DFT results

HSE06 run on Ca4TiSi4O14·5H2O (space group P1) finished: calculated energy gap = 4.05 eV